We ran PBEsol on PbFe2BaO6 (No. 123) and found that its crystal density is 7.981 g cm⁻³, its avg. NN distance rNN is 2.081 Å, its cell length a is 3.861 Å, its c-axis lattice parameter is 7.708 Å and its Pb-site bond length averaged over the 12 nearest neighbours is 2.708 Å. When Ti5RhAl10 (P4mm) is calculated with r2SCAN, the crystal density is 4.105 g cm⁻³, the avg. NN distance rNN is 2.741 Å, the cell length a is 3.909 Å, the c-axis lattice parameter is 16.20 Å and the Rh-site bond length averaged over the 12 nearest neighbours is 2.738 Å. When alpha-cristobalite germania is calculated with PBEsol, the crystal density is 3.898 g cm⁻³, the avg. NN distance rNN is 1.754 Å, the cell length a is 4.980 Å and the Ge-site bond length averaged over the 4 nearest neighbours is 1.756 Å. Experimentally, it has a = 4.99, c = 7.06 Å (α-cristobalite type). Experimentally, GeO2 (phase not stated) has a density of 4.228 g/cm³ (298 K). We ran PBE on ZrNbN2 (P-6m2) and found that its crystal density is 7.804 g cm⁻³, its avg. NN distance rNN is 2.231 Å, its cell length a is 3.063 Å and its c-axis lattice parameter is 5.557 Å. We ran PBE on RuZrN2 (No. 166) and found that its crystal density is 8.551 g cm⁻³, its avg. NN distance rNN is 2.200 Å, its cell length a is 3.318 Å, its c-axis lattice parameter is 13.46 Å and its Ru-site bond length averaged over the 6 nearest neighbours is 2.178 Å. When PtTe2 (P-3m1) is calculated with r2SCAN+rVV10, the crystal density is 9.945 g cm⁻³, the avg. NN distance rNN is 2.704 Å, the cell length a is 4.046 Å, the c-axis lattice parameter is 5.302 Å and the Te-site bond length averaged over the 3 nearest neighbours is 2.704 Å. Experiment gives it a density of 9.8 g/cm³ (CdI2 type, single crystal, slightly Pt-deficient, trace S, hydrostatic weighing) and a = 4.02, c = 5.21 Å (CdI2 type (C6)). We ran PBEsol on Na2SiBrI5 (No. 107) and found that its crystal density is 3.824 g cm⁻³, its avg. NN distance rNN is 2.726 Å, its cell length a is 7.853 Å, its c-axis lattice parameter is 11.10 Å and its Na-site bond length averaged over the 12 nearest neighbours is 3.938 Å. When C15 V2Hf ((001) biaxial strain, ε = -2%) is calculated with PBEsol, the crystal density is 9.944 g cm⁻³, the avg. NN distance rNN is 2.650 Å, the min. V–1NN distance is 2.501 Å, the d_max from V to its first coordination shell is 2.575 Å and the out-of-plane strain ε⊥ for the (001) orientation is 3.752 %. In the lab, unstrained V2Hf (Laves C15, Fd-3m) shows a density of 9.3 g/cm³.